DFT results

With DD-r2SCANH, we obtain for triclinic BrCl₃CsOTa (P1) a calculated minimum direct energy gap of 5.229 eV.